DFT results

crystal, system, functional, remark, result
SiGe (F-43m) at a substitutional Mn doping level of 7.3×10²⁰ cm⁻³ (Si-site dopant fraction x = 3.12%), "ordered alloy supercell, periodic charge-neutral doping, pristine r2SCAN lattice constants, SOC not included", LAK on r2SCAN geometries, not checked against measurements; its carriers are neither clearly free nor bound; the valence band edge is ill-defined, computed mean energy of the second-lowest majority-spin impurity band in the gap (above the valence band edge) 0.43 eV; computed bottom of the second-lowest majority-spin impurity band in the gap (above the valence band edge) 0.24 eV; computed top of the second-lowest majority-spin impurity band in the gap (above the valence band edge) 0.68 eV; filling of the second-lowest majority-spin impurity band in the gap 4 %; share on Mn of the second-lowest majority-spin impurity band in the gap 21 %; share on Mn's neighbors of the second-lowest majority-spin impurity band in the gap 31 %
MgZnO2 (Pmc21) with 6.25% of the Mg sites occupied by W (1.3×10²¹ cm⁻³), "ordered (non-random) alloy, ordered array of neutral dopants, undoped-host r2SCAN cell, site point group Cs, SOC off", LAK on r2SCAN geometries, "not checked against measurements; another form is close in energy, and other methods may prefer it", computed mean energy of the second-lowest majority-spin impurity band in the gap (above the valence band edge) 2.57 eV; computed bottom of the second-lowest majority-spin impurity band in the gap (above the valence band edge) 2.56 eV; computed top of the second-lowest majority-spin impurity band in the gap (above the valence band edge) 2.58 eV; filling of the second-lowest majority-spin impurity band in the gap 100 %; share on W of the second-lowest majority-spin impurity band in the gap 69 %; share on W's neighbors of the second-lowest majority-spin impurity band in the gap 22 %
cubic BN (F-43m) doped with Si on 1.56% of the N sites (1.3×10²¹ cm⁻³), "neutral dopants in a periodic supercell, lattice constants fixed at the undoped r2SCAN values, 3m site symmetry, without SOC", HSE06 on r2SCAN geometries, "not checked against measurements; another form is close in energy, and other methods may prefer it", computed mean energy of the second-lowest majority-spin impurity band in the gap (above the valence band edge) 1.66 eV; computed bottom of the second-lowest majority-spin impurity band in the gap (above the valence band edge) 1.51 eV; computed top of the second-lowest majority-spin impurity band in the gap (above the valence band edge) 1.83 eV; filling of the second-lowest majority-spin impurity band in the gap 100 %; share on Si of the second-lowest majority-spin impurity band in the gap 25 %; share on Si's neighbors of the second-lowest majority-spin impurity band in the gap 31 %
3C-SiC (F-43m) with Mn on 3.12% of the C sites (1.5×10²¹ cm⁻³), "periodic array of neutral dopants, at the undoped r2SCAN lattice, site symmetry m, no spin-orbit coupling", LAK on r2SCAN geometries, "not checked against measurements; another form is close in energy, and other methods may prefer it; the valence band edge is ill-defined", computed mean energy of the second-lowest majority-spin impurity band in the gap (above the valence band edge) 0.53 eV; computed bottom of the second-lowest majority-spin impurity band in the gap (above the valence band edge) 0.36 eV; computed top of the second-lowest majority-spin impurity band in the gap (above the valence band edge) 0.68 eV; filling of the second-lowest majority-spin impurity band in the gap 100 %; share on Mn of the second-lowest majority-spin impurity band in the gap 70 %; share on Mn's neighbors of the second-lowest majority-spin impurity band in the gap 5 %
ZnO (P63mc) with Mn on 2.78% of the Zn sites (1.2×10²¹ cm⁻³), "periodic array of neutral dopants, at the undoped r2SCAN lattice, no spin-orbit coupling", DFT-r2SCAN, not checked against measurements, computed mean energy of the second-lowest majority-spin impurity band in the gap (above the valence band edge) 0.87 eV; computed bottom of the second-lowest majority-spin impurity band in the gap (above the valence band edge) 0.78 eV; computed top of the second-lowest majority-spin impurity band in the gap (above the valence band edge) 0.96 eV; filling of the second-lowest majority-spin impurity band in the gap 100 %; share on Mn of the second-lowest majority-spin impurity band in the gap 66 %; share on Mn's neighbors of the second-lowest majority-spin impurity band in the gap 22 %
MgZnO2 (Pmc21) with 12.5% of the Zn sites occupied by Mo (2.6×10²¹ cm⁻³), "ordered (non-random) alloy, ordered array of neutral dopants, undoped-host r2SCAN cell, site point group Cs, SOC off", HSE06 on r2SCAN geometries, "not checked against measurements; the host is distorted throughout the cell; another form is close in energy, and other methods may prefer it; the valence band edge is ill-defined", computed mean energy of the second-lowest majority-spin impurity band in the gap (above the valence band edge) 2.35 eV; computed bottom of the second-lowest majority-spin impurity band in the gap (above the valence band edge) 2.07 eV; computed top of the second-lowest majority-spin impurity band in the gap (above the valence band edge) 2.47 eV; filling of the second-lowest majority-spin impurity band in the gap 100 %; share on Mo of the second-lowest majority-spin impurity band in the gap 19 %; share on Mo's neighbors of the second-lowest majority-spin impurity band in the gap 5 %